Computed values

crystal  symmetry  case  functional  remark  result  measured
Ge2STe  R3m  (11-20) surface, 4.0 Å film  HSE06@PBE  -  EA 3.73 eV  -
NiAs-type MgTe(10-10)  P6<sub>3</sub>/mmc  10.9 Å slab  r2SCAN  -  mean NN distance 2.929 angstrom; film thickness measured between the outermost atomic centers 9.789 angstrom; shortest interatomic distance 2.905 angstrom  -
B6N3AsP2  P31m  -  PBEsol0  doubtful: it includes the strain energy of another functional's geometry  excess enthalpy over a mechanical mixture of P3m1 B<sub>2</sub>NP and P3m1 B<sub>2</sub>NAs -1.213 meV per atom  -
Co<sub>2</sub>NiSi<sub>6</sub>(110)  Immm  6.1 Å slab  LDA  -  mean NN distance 2.265 angstrom; film thickness measured between the outermost atomic centers 4.424 angstrom; shortest interatomic distance 2.249 angstrom  -
α-Co(0001)  P6<sub>3</sub>/mmc  5.9 Å slab  MEAM (force field)  -  surface formation energy 2.10 J m-2  Co (β (HCP), P63/mmc): mean surface energy 2.1 J/m²
CoNiSi4  R-3m  (11-20) surface, 7.5 Å film  PBE  doubtful: it includes the strain energy of another functional's geometry  surface formation energy 1.48 J m-2  -
Ti<sub>2</sub>N<sub>2</sub>O  Cmc2<sub>1</sub>  -  MACE-MPA-0 (machine-learned potential)  -  volume per atom 16.9 Å³ per atom  -
TaRu<sub>3</sub>  Pm-3m  -  WC  -  density of states within about 0.2 eV of the Fermi energy 1.131 states/eV per atom; avg. Fermi velocity v<sub>F</sub> 4.774 10⁵ m/s  -
PbSnSTe  R3m  (11-20) surface, 6.5 Å film  r²SCAN+rVV10  -  EA 4.01 eV  -
Mg<sub>6</sub>CdZnO<sub>8</sub>  P4/mmm  v<sub>Mg</sub>[0] center (site 3 of 3), 32-atom cell, chemical potentials of the pure elements  PBEsol  -  energy of formation 6.50 eV  -
HfO2  P42/nmc  (100) surface, 8.8 Å film  revPBE  doubtful: it includes the strain energy of another functional's geometry  surface formation energy 1.21 J m-2  -
SrZrTe6  Amm2  -  PBE  -  density of states within about 0.2 eV of the Fermi energy 0.392 states/eV per atom  -
tetragonal rutile SnO<sub>2</sub>(100)  -  7.2 Å slab  PET-OMAD-S (machine-learned potential)  -  surface formation energy 1.29 J m-2  -
GaAl<sub>2</sub>N<sub>3</sub>  R3  Fe<sub>Ga</sub> center (site 1 of 2), 1 in every 8 substituted  PBE  -  energy of substitution 1.99 eV  -
InAlNSb  P3m1  -  PBE  -  density of states within about 0.2 eV of the Fermi energy 0.231 states/eV per atom  -
Zn<sub>2</sub>GeSiN<sub>4</sub>  Pc  -  PBE  -  calculated largest spacing between adjacent energy levels near the Fermi level 2.737 eV; calculated gap between the highest occupied and lowest unoccupied levels 2.737 eV  -